At the r2SCAN meta-GGA level, SrTa2O6 [P4/mmm] (at 600 K) shows a lattice thermal conductivity κ_L of an individual 100 nm crystallite along the a axis of 4.4 W/m-K, a grain-interior phonon thermal conductivity parallel to b at 100 nm grain size of 4.4 W/m-K and a single-grain lattice thermal conductivity κ_l (c axis, 100 nm grain) of 3.0 W/m-K.
At the r2SCAN meta-GGA level, LiSrTa2O7H [Ama2, No. 40] shows a refractive index for light polarized along the a axis of 2.057, a refractive index for light polarized along the b axis of 2.059 and an index of refraction for c-polarized light of 1.912.
According to r2SCAN meta-GGA, RuCaO4 [P-1, No. 2] (at 300 K) has a frequency at 50% cumulative lattice thermal conductivity of 67 cm-1 and a frequency at 90% cumulative lattice thermal conductivity of 224 cm-1.
At the HSE06+SOC level, electron transport in wurtz-kesterite SnZnLi2S4 shows a thermopower at 300 K for a doping level of 1e+18 cm⁻³ of -381 μV/K, a thermopower at 300 K for a doping level of 1e+19 cm⁻³ of -194 μV/K, a thermopower at 300 K for a doping level of 1e+20 cm⁻³ of -66 μV/K and a thermopower at 300 K for a doping level of 1e+21 cm⁻³ of -53 μV/K.
At the r2SCAN meta-GGA level, HfAsS [Immm, No. 71] shows a ħω_p of 1.9 eV, a root mean square electron velocity on the Fermi surface of 0.41 ×10⁶ m/s, a logarithmic average phonon frequency ω_log of 14 meV, an Allen–Dynes root-mean-square phonon frequency ω_2 of 18 meV, a λ⟨(ħω)²⟩ of 100 meV² and an energy below which phonons contribute 50% of the EPC constant λ of 13 meV.
At the r2SCAN meta-GGA level, SrPdIn2 [Cmcm] shows an averaged Sr self-IFC of 60 N/m, an averaged Pd self-IFC of 78 N/m and an averaged In self-IFC of 75 N/m.
According to r2SCAN+SOC, electron transport in C4H7ClN2Na2O4S [Imma, No. 74] has a peak relaxation-time-normalized power factor at 300 K of 7.2 ×10¹⁰ W/(m K² s), a peak relaxation-time-normalized power factor at 600 K of 12 ×10¹⁰ W/(m K² s) and a peak relaxation-time-normalized power factor at 900 K of 14 ×10¹⁰ W/(m K² s).
At the r2SCAN and r2SCAN+rVV10 level, TaCuAg2Te4 [P-42m, No. 111] shows a highest polar LO phonon frequency of 212 cm-1.
At the r2SCAN meta-GGA level, delta-WN (remark: has imaginary modes; without LO-TO splitting) shows a highest optical phonon frequency at Γ of 474 cm-1.
At the r2SCAN+rVV10 level, MnBi2Te4 [R-3m, No. 166] shows a S11 + S12 at 0 K of 13.6 1/TPa, an elastic compliance S13 at 0 K of -7.08 1/TPa and an elastic compliance S33 at 0 K of 34.8 1/TPa.
According to HSE06+SOC, free holes in CuRbC2 [P42/mmc, No. 131] has a thermopower at 900 K for a doping level of 1e+18 cm⁻³ of 842 μV/K, a thermopower at 900 K for a doping level of 1e+19 cm⁻³ of 644 μV/K, a thermopower at 900 K for a doping level of 1e+20 cm⁻³ of 446 μV/K and a thermopower at 900 K for a doping level of 1e+21 cm⁻³ of 246 μV/K.
At the r2SCAN meta-GGA level, YZr2N3 [I4/mmm] shows an a-axis plasma energy of 6.7 eV and a plasma energy along the c axis of 5.3 eV.